At the r2SCAN+SOC level, Sr8RhAu2 (C2/m) shows a density of states within about 0.4 eV of the Fermi level of 0.661 states/eV per atom.

According to HISS, tetragonal Ir4Mg3Zr (P4/mmm) has a density of states within about 0.4 eV of the Fermi level of 0.270 states/eV per atom.

At the HSE06 level, a neutral iridium vacancy (site 1 of 3) in tetragonal Ca2Ga3Ir4Sn (P-4m2) (30 atoms per supercell) shows a density of states within about 0.4 eV of the Fermi level of 0.338 states/eV per atom.

At the MVS level, trigonal Se5TaTe3W3 (P3m1) shows a density of states within about 0.4 eV of the Fermi level of 0.208 states/eV per atom.

At the vdW-DF level, MgZrPdZn (F-43m) shows a density of states within about 0.4 eV of the Fermi level of 0.512 states/eV per atom.

According to r2SCAN+SOC, orthorhombic In3Zr5 (Cmmm) has a density of states within about 0.4 eV of the Fermi level of 0.899 states/eV per atom.

At the optB88-vdW level, hexagonal AuC2Hf4S (P-6m2) shows a density of states within about 0.4 eV of the Fermi level of 0.424 states/eV per atom.

At the PBEsol level, a neutral carbon vacancy (site 1 of 4) in monoclinic C5Hf2Ti6 (Cm) (26 atoms per supercell) shows a density of states within about 0.4 eV of the Fermi level of 0.619 states/eV per atom.

At the PBEsol level, monoclinic As6La5Y (C2/m) shows a density of states within about 0.4 eV of the Fermi level of 0.177 states/eV per atom.

At the HSE06 level, a substitutional rhodium impurity at the platinum site in hexagonal Pt2Sn3 (P63/mmc) (Rh doping level: 8.33%) (remark: doubtful) shows a density of states within about 0.4 eV of the Fermi level of 0.234 states/eV per atom.

According to PBEsol, monoclinic Co3Ge8Ni5 (Pm) has a density of states within about 0.4 eV of the Fermi level of 0.409 states/eV per atom.

According to PBEsol, CdSn2ZnTe4 (P-1) has a density of states within about 0.4 eV of the Fermi level of 0.289 states/eV per atom.

At the OFR2 level, orthorhombic O2Pb (Pnma) (remark: doubtful: the average over energy may be far from the value at the Fermi level itself, and can even change the other way) shows a density of states within about 0.4 eV of the Fermi level of 0.585 states/eV per atom.

At the MS-PBEl level, trigonal Al3Zn2 (P-3m1) shows a density of states within about 0.4 eV of the Fermi level of 0.354 states/eV per atom.

According to LDA, V substituting for Cu in Cu (Fm-3m) (12.5% V) has a density of states within about 0.4 eV of the Fermi level of 0.674 states/eV per atom, a spin polarisation near the Fermi level of 39.50 %, a net spin moment of the cell of 2.673 μB and a largest spin moment on one atom of 1.837 μB.

According to vdW-DF2, Pb substituting for In in Ni2Au2In (C2/c) (1 in 6) has a density of states within about 0.4 eV of the Fermi level of 0.629 states/eV per atom.

According to HSE06, a substitutional boron impurity at the nitrogen site (next to 3 Hf and 3 Sc) in rhombohedral Hf3N8Sc5 (R-3m) (1/16 substitution) has a density of states within about 0.4 eV of the Fermi level of 0.137 states/eV per atom.

At the r2SCAN+rVV10 level, Zr substituting for Cr in AlB2-type CrB2 (P6/mmm) (1 in 8) shows a density of states within about 0.4 eV of the Fermi level of 0.328 states/eV per atom, a spin polarisation near the Fermi level of 57.77 %, a net spin moment of the cell of 14.14 μB and a largest spin moment on one atom of 2.157 μB.

According to LDA, a neutral platinum antisite on the germanium site (site 1 of 4) in monoclinic Ge5Ni4Pt4Si3 (Cm) (32 atoms per supercell) has a density of states within about 0.4 eV of the Fermi level of 0.354 states/eV per atom.

According to rVV10, a substitutional antimony impurity at the silicon site in orthorhombic GeRh2SiSr (Cmme) (1/6 substitution) has a density of states within about 0.4 eV of the Fermi level of 0.557 states/eV per atom.

At the HSE06 level, I substituting for Se (next to 1 Ag and 3 Cr) in Cr4AgZnSe8 (I-4m2) (1 in 16) shows a density of states within about 0.4 eV of the Fermi level of 0.180 states/eV per atom, a spin polarisation near the Fermi level of 47.12 %, a net spin moment of the cell of 23.09 μB and a largest spin moment on one atom of 3.154 μB.

At the PBEsol level, monoclinic MoP2 (P21) shows a density of states within about 0.4 eV of the Fermi level of 0.178 states/eV per atom.

At the r2SCAN+D3(BJ)+SOC level, a substitutional platinum impurity at the gold site in hexagonal AsAuLa (P63/mmc) (1/8 substitution) shows a density of states within about 0.4 eV of the Fermi level of 0.595 states/eV per atom.

According to SG4, a substitutional palladium impurity at the copper site (site 3 of 3) in triclinic C3Cu2S3 (P-1) (1/8 substitution) has a density of states within about 0.4 eV of the Fermi level of 0.267 states/eV per atom.

At the r2SCAN level, orthorhombic AuIr2Zn4 (Cmmm) shows a density of states within about 0.4 eV of the Fermi level of 0.285 states/eV per atom.

At the AM05 level, VHf2TaC4 (R-3m) shows a density of states within about 0.4 eV of the Fermi level of 0.339 states/eV per atom.

According to LDA, a substitutional arsenic impurity at the antimony site in triclinic Ni2SbSn2 (P-1) (1/6 substitution) has a density of states within about 0.4 eV of the Fermi level of 0.457 states/eV per atom.

According to r2SCAN, a neutral gallium antisite on the indium site in hexagonal B2GaInNb4 (P-6m2) (32 atoms per supercell) has a density of states within about 0.4 eV of the Fermi level of 0.308 states/eV per atom.

According to r2SCAN, a substitutional calcium impurity at the magnesium site in tetragonal LaMgY (I4mm) (1/9 substitution) has a density of states within about 0.4 eV of the Fermi level of 1.146 states/eV per atom.

At the r2SCAN+SOC level, tetragonal Al3La12Mg (P4/mmm) shows a density of states within about 0.4 eV of the Fermi level of 1.186 states/eV per atom.

At the LDA level, a substitutional zinc impurity at the copper site (site 2 of 2) in monoclinic CaCu6Mg6 (C2/m) (1/12 substitution) shows a density of states within about 0.4 eV of the Fermi level of 0.408 states/eV per atom.

According to PBEsol, a neutral S-on-As antisite (site 1 of 2) in Sc4As3S (Cmmm) (32-atom cell) has a density of states within about 0.4 eV of the Fermi level of 0.293 states/eV per atom.